Compound, System, Method, Remark, Electrostatic potential step with 3×10¹³ holes per cm² [mV], Electrostatic potential step with 1×10¹³ holes per cm² [mV], Electrostatic potential step with 0.3×10¹³ holes per cm² [mV], Electrostatic potential step with no carriers [mV], Electrostatic potential step with 0.3×10¹³ electrons per cm² [mV], Electrostatic potential step with 1×10¹³ electrons per cm² [mV]
4-layer stack of InSe in AbbA BccB AbbA BccB stacking, "sites lettered from the bottom, anions in capitals, doped by two symmetric gates, carriers at 300 K, atoms held fixed, steps are vacuum above minus below, each extrapolated to the plane midway between the outermost atoms", DFT (LDA), the same calculation in r2SCAN+rVV10 missed its lab check, -11.5, -12.5, -13.1, -13.4, -13.1, -12.5
AbA CaC-stacked parallel heterobilayer of MoSe2 atop WSe2, "sites lettered from the bottom, anions in capitals, strained to a common lattice, doped by two symmetric gates, carriers at 300 K, atoms held fixed, steps are vacuum above minus below, each extrapolated to the plane midway between the outermost atoms", r²SCAN+rVV10, this method missed its lab check, -61.4, -15.4, 3.9, 12.9, -14.2, -73.3
parallel-stacked 4-layer WSe2 with an AbA BcB AbA BcB sequence, "sites lettered from the bottom, anions in capitals, doped by two symmetric gates, carriers at 300 K, atoms held fixed, steps are vacuum above minus below, each extrapolated to the plane midway between the outermost atoms", r²SCAN+rVV10, this method missed its lab check, -32.6, -50.4, -49.5, -47.2, -47.9, -43.0
a 4-layer stack of MoSe2 in AbA BcB AbA BcB stacking, "sites lettered from the bottom, anions in capitals, doped by two symmetric gates, carriers at 300 K, atoms held fixed, steps are vacuum above minus below, each extrapolated to the plane midway between the outermost atoms", rev-vdW-DF2 with spin-orbit coupling, the same calculation in r2SCAN+rVV10 missed its lab check, -44.2, -60.4, -58.1, -55.1, -55.7, -53.5
AbC/AcB structure of antiparallel (AP) bilayer HfS2, "sites lettered from the bottom, anions in capitals, doped by two symmetric gates, carriers at 300 K, atoms held fixed, steps are vacuum above minus below, each extrapolated to the plane midway between the outermost atoms", rev-vdW-DF2, the same calculation in r2SCAN+rVV10 missed its lab check, 21.1, 27.6, 37.3, 47.2, 33.1, 19.5
"2L In2S3 (α-In2Se3 type, fourfold sides outward, AbBcA BaCcB)", "sites lettered from the bottom, anions in capitals, doped by two symmetric gates, carriers at 300 K, atoms held fixed, steps are vacuum above minus below, each extrapolated to the plane midway between the outermost atoms", rev-vdW-DF2 with spin-orbit coupling, the same calculation in r2SCAN+rVV10 missed its lab check, 8.4, 10.0, 10.8, 11.0, 10.8, 9.8
an antiparallel bilayer of WS2 on MoS2 in AbA BaB stacking, "sites lettered from the bottom, anions in capitals, strained to a common lattice, doped by two symmetric gates, carriers at 300 K, atoms held fixed, steps are vacuum above minus below, each extrapolated to the plane midway between the outermost atoms", rev-vdW-DF2, the same calculation in r2SCAN+rVV10 missed its lab check, 75.4, 50.0, 39.3, 34.3, 55.2, 94.2